Computed values

rev-vdW-DF2 run on Ag-for-N substitution at one site 2.1 Å below the TiN(100) surface finished: height of Ag above the clean surface's top atoms = -1.58 Å, displacement of Ag from the lattice site = 0.56 Å, distance from Ag to the nearest Ti = 2.33 Å, distance from Ag to the nearest N = 2.79 Å, Bader charge of Ag = -0.79 e, largest displacement of a host atom = 0.92 Å